DFT results

GB self-diffusion in fcc-Cu along the Σ9(221)[1-10] STGB by r2SCAN meta-GGA (remark: this method missed its lab check) -> v_Cu migration energy, [1-10] direction 0.26 eV, v_Cu migration energy, [11-4] direction 0.26 eV, E_m^SIA along [1-10] for Cu 0.24 eV, E_m^SIA along [11-4] for Cu 0.40 eV